crystal & symmetry & case & functional & remark & result \\
\hline
monoclinic ZrO$_{2}$ & - & Cl$_{\mathrm{O}}$-F$_{\mathrm{O}}$ pair, charge -1, spin 1/2, on the O site with 3 Zr at a mean 2.09 Å and the O site with 3 Zr at a mean 2.09 Å, about C1 symmetry, nucleus: Zr with 7 O at 2.06 to 2.29 Å, 3.26 Å from the atom with the most spin & r²SCAN on HSE06 geometries & this charge is never the stable one & spin-up minus spin-down electron count in the atom's Voronoi cell 0.082 electrons \\
reaction NiCp2(g) → Ni(s) + 5/3 C6H6(g) & - & - & optB88-vdW//rev-vdW-DF2 & this method missed its lab check, putting depositions too far uphill & electronic reaction energy ΔE$_{r}$ -2.40 eV; free energy of reaction, ΔG$_{r}$, at 200 °C and a partial pressure of 1 bar for each gas -2.67 eV; free energy of reaction, ΔG$_{r}$, at 300 °C and a partial pressure of 1 bar for each gas -2.73 eV; free energy of reaction, ΔG$_{r}$, at 400 °C and a partial pressure of 1 bar for each gas -2.78 eV \\
reaction Rh(C2H4)2(acac)* → Rh(C2H4)2* + acac* on Rh(211) precovered with 5.6 Al per nm² & - & 1.78 nm² cell, acac: acetylacetonate & rev-vdW-DF2 & this method missed its lab check on clean surfaces' barriers; it may split as it lands & barrier height from the adsorbed reactant to the transition state 0.11 eV \\
rutile SnO$_{2}$ & P4$_{2}$/mnm & Bi$_{\mathrm{Sn}}$, most stable geometry for each charge state & HSE06 & not checked against measurements & min eig(P$_{ij}$), elastic dipole tensor, q = -1, E$_{F}$ − E$_{VBM}$ = 0 (positive for expansion) 14.7 eV; P$_{2}$ (principal elastic dipole components ordered P$_{1}$ ≤ P$_{2}$ ≤ P$_{3}$, positive = expansive), q = -1, E$_{F}$ = E$_{VBM}$ 22.5 eV; most positive principal value of the elastic dipole tensor for charge state -1, Fermi level pinned at the VBM (positive for an expansive defect) 25.0 eV \\
protonolysis channel of the gas-phase MoF$_{5}$ + HN(CH$_{3}$)$_{2}$ reaction leading to Mo(N(CH$_{3}$)$_{2}$)F$_{4}$ + HF & - & - & transition-state theory with Eckart tunneling on PW6B95-D3(BJ)//ωB97X-D3(BJ) & the same calculation in ωB97M-V missed its lab check on rates; overstated, as the saddle lies below the reactants & log₁₀ of the rate coefficient in cm³ molecule⁻¹ s⁻¹ at 100 °C in the high-pressure limit -13.8; log₁₀ of the rate coefficient in cm³ molecule⁻¹ s⁻¹ at 200 °C in the high-pressure limit -14.0; log₁₀ of the rate coefficient in cm³ molecule⁻¹ s⁻¹ at 300 °C in the high-pressure limit -14.1; log₁₀ of the rate coefficient in cm³ molecule⁻¹ s⁻¹ at 400 °C in the high-pressure limit -14.1 \\
amorphous InGaZnO4 (cooled at 3 K/ps) & - & O atom (bonded to 1 In, 2 Ga and 1 Zn; 2.96 Å from the defect) at interstitial H (charge +1; as a hydroxyl; nearest metals In at 2.6 Å, In at 2.6 Å, In at 2.6 Å, Zn at 2.7 Å and Zn at 3.0 Å) & r²SCAN & such values missed their lab check; a learned potential made the glass & C_Q (e²qQ/h) of ¹⁷O 2.86 MHz; η$_{Q}$ 0.13 \\
(Sc, Mo)-codoped t-ZrO$_{2}$ (P42/nmc) with dopants on 12.5% and 6.25% of cation sites, respectively & - & zero external stress, random alloy modelled by one Zr$_{26}$Sc$_{4}$Mo$_{2}$O$_{64}$ SQS & LDA & the same calculation in r2SCAN+rVV10 missed its lab check & energy relative to the polar orthorhombic Pca2_1 phase -15.7 meV per formula unit \\
amorphous phase of In-Ga-Zn-O with 4:1:1 cation stoichiometry & - & In atom (bonded to 5 O; to 6 O without the defect; 2.17 Å from the defect) at an O vacancy (charge +2; the missing O was bonded to 4 In; nearest metals In at 2.2 Å, In at 2.4 Å, In at 2.5 Å, In at 2.7 Å and In at 3.6 Å) & r²SCAN & such values missed their lab check, which had only other elements; a learned potential made the glass & ¹¹⁵In C_Q 304 MHz; η$_{Q}$ 0.23 \\
amorphous Ga-Zn oxide (Ga:Zn = 1:2) & - & O atom (bonded to 1 Ga and 3 Zn; 3.89 Å from the defect) at an O vacancy (charge +2; the missing O was bonded to 2 Ga and 2 Zn; nearest metals Zn at 2.1 Å, Ga at 2.2 Å, Ga at 2.5 Å, Zn at 2.6 Å and Zn at 3.1 Å) & LAK on r²SCAN geometries & such values missed their lab check; a learned potential made the glass; includes a lasting rearrangement of the glass; the sign means little, as η is near 1 & C_Q (e²qQ/h) of ¹⁷O -1.62 MHz \\
wurtzite AlN with Mg on 6.25% of the cation sites and Mo on 2.08% of the cation sites & - & stress-free, one quasi-random Al44Mg3MoN48 cell, uniform polarization reversal through the layered hexagonal structure & LDA & the same calculation in r2SCAN+rVV10 missed its lab check; real films switch at far lower fields & E$_{c}$ (intrinsic, max. path slope, forward) 21.8 MV/cm; intrinsic coercive field for backward switching, from the steepest slope of the energy path 23.0 MV/cm \\
α-cristobalite SiO$_{2}$(101) with a single-silanol density of 4.9 nm⁻² & - & band of the O-H stretch of OH bonded to Hf (the highest in wavenumber of 3 such; one mode per cell) at the reacting site before the step Hf-O-H* + AlMe3 → Hf-O-AlMe2* + CH4 (earlier: HfCl4 binds at O-H and loses Cl as HCl, then H2O replaces the grafted group's Cl with OH, releasing HCl (three times)), cell area 1.6 nm² & r²SCAN+rVV10 & not checked against measurements & infrared band strength per cell for out-of-plane polarisation 100 km/mol \\
amorphous In-Ga oxide (In:Ga = 1:5) & - & Ga atom (with a share of the trapped electrons; neighbours O at 1.86, 1.91 and 1.98 Å; nearest metal Ga at 2.38 Å; 5.47 Å from the defect) at interstitial H (charge -1; as a hydroxyl; nearest metals Ga at 2.6 Å, Ga at 2.6 Å, Ga at 2.8 Å, Ga at 2.8 Å and In at 3.0 Å) & HSE06 ΔSCF on r²SCAN geometries & not checked against measurements; a learned potential made the glass; the structure isn't a minimum in HSE06; metals trap two of the electrons, and in HSE06 such forms are almost never as stable as charge +1; includes a lasting rearrangement of the glass; without the cell's charged background, about 0.2 eV higher per unit of positive charge & Ga 2p chemical shift in binding energy, referenced to the average of all Ga sites in the defect-free film -0.26 eV \\
gallium nitride (GaN) & F$\bar{4}$3m & cleavage fracture on (110) planes, gallium and nitrogen in the top layer of each fracture surface, split between planes spaced 1.59 Å apart & r²SCAN+rVV10 on r²SCAN geometries & not checked against measurements & Griffith work of fracture after relaxation in a 1×1 in-plane cell (both fracture surfaces together) 4.46 J/m²; ideal work of separation W$_{sep}$ to create two unrelaxed surfaces 5.54 J/m²; σ$_{max}$ of the rigid traction–separation curve (estimated at the r²SCAN peak position) 40.0 GPa \\
aqueous species Zr(C$_{2}$H$_{3}$O$_{2}$)$_{2}$(OH)$_{3}$⁻ & - & pentagonal bipyramidal, singlet, ligand bound by 4 carboxyl O; ligand, in any protonation state: acetate & ωB97M-V/SMD//B3LYP-D4 with 12 explicit outer waters & - & summed IAO partial charge of the outer waters -0.42 e \\
GaN (P63mc) with P on 2.78% of the N sites (1.2×10²¹ cm⁻³) & - & periodic array of neutral dopants, at the undoped r2SCAN lattice, no spin-orbit coupling & TASK on r²SCAN geometries & not checked against measurements & dopant-induced VB edge shift (host-core reference) 0.332 eV; Bloch spectral weight of the VB edge 53 %; P character at the top of the valence band 18 %; doping-induced conduction band edge shift (aligned at the host cores) 0.076 eV; retained spectral weight at the conduction band minimum (CBM) 96 %; P character of the CBM 0.9 % \\
wurtzite ZnO & P6$_{3}$mc & Fe$_{\mathrm{i}}$, net charge: +2, number of unpaired electrons: 4 & HSE06 & - & distance between Fe and its nearest O neighbour 1.89 angstrom; radial force constant of the shortest Fe–O pair 12.0 eV/Å²; 2nd to 3rd shortest Fe–O interatomic distance 2.23 angstrom; bond-stretching force constant between iron and each of its 2nd to 3rd closest oxygen atoms 1.0 eV/Å²; distance from Fe to each of its 4th through 5th closest O neighbors 2.23 angstrom; Fe–O stretching force constant for the 4th to 5th nearest O atoms 1.3 eV/Å² \\